DFT results

* AlBiFe2O6 (R3, rhombohedral), ε_[0001] = +3%, uniaxial: GGA-PBEsol net spin moment 0.00 μ_B/atom
* breathing pyrochlore CuGaCr4S8: GGA-PBE (remark: doubtful) DOS within ~0.4 eV of EF 0.110 states/eV per atom, spin polarization around the Fermi energy 41.56 %